DFT results

r2SCAN+rVV10 gives Bi3 O2 Se3(001) surface in I4/mmm an ionisation potential from a semi-local functional of 5.07 eV and an electron affinity (semilocal DFT) of 4.48 eV.

HSEsol gives B2 Be1 C2 in Pmmn a total magnetic moment per atom of 0.00 μB/atom.

r2SCAN predicts that Ag1 Au8(100) surface in I4/mmm has a vacuum work function of 4.80 eV.

the study of a defect in DD-RSH-CAM (with r2SCAN+rVV10's lattice and size correction) gives the point defect Cl_i in As1 Ge1 Se1 in Pnna a donor level below the CBM (DD-RSH-CAM) of 0.97 eV, a defect acceptor level above the VBM (DD-RSH-CAM) of 1.59 eV and a depth of the deepest CTL from the closest band edge (DD-RSH-CAM functional) of 0.97 eV.

G0W0@r2SCAN gives BaC2O2N4·3H2O in P21/c a calculated G0W0 band gap of 7.78 eV.

LDA predicts that Cu7 Ge1 in Fm-3m has a D_calc of 9.50 g/cc, a decomposition energy (negative if stable) of 3 meV per atom and an electronic density of states at the Fermi level N(EF) of 0.25 per eV per atom.

r2SCAN gives N3 O1 Sn4 Ti8 in P-3m1 a D_calc of 6.57 g/cc, a decomposition energy (negative if stable) of 56 meV per atom, a cohesive energy of the solid of 5.45 eV per atom and an electronic density of states at the Fermi level N(EF) of 0.77 per eV per atom.

r2SCAN predicts that Cd2 Rh1 Y1(001) surface in Cmcm has a surface formation energy of 0.98 J/m².

r2SCAN gives the (10-11) surface of Na6PdPb2 in R-3m a vacuum work function of 2.59 eV.

r2SCAN gives Cu2 Hg1 S1 Se3 Sn1 in Cm a volume per atom of 23.8 Å3/atom.

r2SCAN predicts that La2Au17 in R-3m has a calculated bandgap energy of 0.00 eV.

r2SCAN gives Hf1 P2 Ti2 Zr1 in I4mm a G-modulus of 94 GPa and an E-modulus of 236 GPa.

the study of a defect in DD-RSH-CAM (on r2SCAN's structures) gives O vacancy in MgAl2O4 spinel in Fd-3m a depth of the deepest CTL from the closest band edge (DD-RSH-CAM functional) of 4.54 eV and an anion vacancy donor level below the conduction band minimum (DD-RSH-CAM) of 3.70 eV.

r2SCAN gives Ga2 Sc1 Zr2(310) surface in P4/mbm a vacuum work function of 3.79 eV.

r2SCAN gives C5 Ca4 Cu1 Ni2(201) surface in C2/m (without spin polarization) a surface formation energy of 1.04 J/m².

r2SCAN gives WAlB MAB phase(010) surface a vacuum work function of 3.37 eV.

r2SCAN predicts that Al9 Co2 in P2_1/c has a volume per atom of 14.7 Å3/atom.

r2SCAN+rVV10 gives Hf1 Li2 S1 Se2 in Immm a bulk modulus of 50 GPa.

r2SCAN predicts that La1 O4 Sb1 in P2_1/c has a D_calc of 6.06 g/cc, a decomposition energy (negative if stable) of -43 meV per atom and a cohesive energy of the solid of 5.55 eV per atom.

the study of doping limits (r2SCAN, against HSE06's band edges) gives O6 Pt3 Zn1 in Cmmm an n-type Fermi-level pinning position below the conduction band edge of 0.538 eV and a p-type Fermi-level pinning energy above the valence-band maximum of -0.96 eV.

r2SCAN gives F1 Ni32 Si32 in Cm (without spin polarization) a volume per atom of 12.0 Å3/atom.

PBEsol gives B1 Co1 Mo1 in Pnma a total magnetic moment per atom of 0.00 μB/atom.

HSE06 with spin-orbit coupling predicts that Ag1 Te2 Y1 in R-3m has an Eg,dir − Eg (HSE06+SOC) of 0.92 eV and a HSE06 band gap reduction due to spin-orbit coupling of 0.28 eV.

HSE06 gives Ag1 Cd2 Ga1 S4 in I-42m a total magnetic moment per atom of 0.00 μB/atom.